Simulation summary

monoclinic AgP3O8 [C2/m, No. 12], (110) surface plane, 4.1-Å-thick slab | DFT-r2SCAN | conduction band minimum below the vacuum level: 3.43 eV
Rb3RhH6 [Fm-3m], (110) surface, 6.1 Å film | MS0 | conduction band minimum below the vacuum level: 1.00 eV
PdSnSe4, neutral Se vacancy (next to 2 Pd and 1 Sn) in a sheet, 36-atom cell | DFT-r2SCAN | conduction band minimum below the vacuum level: 5.41 eV
orthorhombic ordered In0.5Ga0.5Sb [Pmc2_1, No. 26], (110) surface plane, 11.6-Å-thick slab | DFT-r2SCAN | conduction band minimum below the vacuum level: 3.92 eV
monoclinic CaLaAgTe3 [P2_1/m, No. 11], (110) surface plane, 7.7-Å-thick slab | DFT-HSE06 | conduction band minimum below the vacuum level: 3.10 eV
Sr2SbBr, (001)-oriented film, roughly 10 Å in thickness, a {100} face of the cubic parent, outermost antimony substituted with bismuth | MS-B86bl | conduction band minimum below the vacuum level: 2.54 eV
tetragonal SrSnS2F [P4/nmm, No. 129], (100) surface plane, 7.8-Å-thick slab | DFT-PBEsol | conduction band minimum below the vacuum level: 4.26 eV
TlNiO3 [Pnma], (001) surface, 7.8 Å film | DFT-HSE06 (remark: doubtful) | conduction band minimum below the vacuum level: 6.16 eV